DFT results

formula, space group, theory, theoretical least direct gap [eV], density [g/cm³]
Ag2HgO2, C2/c, HSE06, 1.53, 7.74